Simulation summary

compound	system	method	remark	result
Nb on W's site in free-standing monolayer WSe2 (2H) under 2% biaxial tension	-	r²SCAN+rVV10+SOC	a carrier spreads over the cell; such values missed their lab check	acceptor ionization energy (0/1-) 0.37 eV; Ec − ε(0/1-) 0.80 eV; CTL (0/-1) w.r.t. vacuum -4.80 eV
InGaZnO4 quenched into the amorphous state at 270 K ps⁻¹	O atom (bonded to 2 Ga and 2 Zn; 3.38 Å from the defect) at an O vacancy (charge +2; the missing O was bonded to 1 In, 1 Ga and 1 Zn; nearest metals Zn at 1.7 Å, In at 2.1 Å, Ga at 2.9 Å, Zn at 3.2 Å and Zn at 3.5 Å)	LAK on r²SCAN geometries	such values missed their lab check; a learned potential made the glass; includes a lasting rearrangement of the glass	¹⁷O NMR quadrupolar coupling parameter C_Q -3.44 MHz
aqueous [Ru(HO2)2(OH)(H2O)3] complex	octahedral, doublet, ligand bound by 2 O, protonated at O ×2; ligand, in any protonation state: peroxide	ωB97M-V/SMD//B3LYP-D4 with 12 explicit outer waters	-	combined IAO charge of all outer-sphere H2O molecules 0.01 e
aqueous conversion of [Mn(NO3)(OH)(H2O)4] (octahedral, sextet, ligand bound by 1 O) to [Mn(NO3)(OH)(H2O)2] (trigonal bipyramidal, sextet, ligand bound by 2 O)	balanced by liquid water; ligand, in any protonation state: nitrate	r²SCAN-D4/SMD//B3LYP-D4 with no outer waters	not checked against measurements	standard Gibbs free energy change at 25 °C 3.0 kJ/mol